DFT results

- rubidium indium selenide (RbInSe2) (space group I-4m2): HSE06 under pressure (with r2SCAN+rVV10's cells and pressures) HSE06 bandgap deformation potential dE_g/dlnV -3.22 eV, HSE06 volume deformation potential of the minimum direct band gap -3.20 eV